First-principles data

At the RPBE level, Mn substituting for Al at the Σ3 (112)[1-10] symmetric tilt grain boundary in L12 Al3Sc (0.61 solute atoms per nm²) (remark: not checked against measurements; the functionals disagree on the sign) shows an E_seg (best site, relative to the matching site in bulk Al3Sc, negative if bound) of 0.04 eV.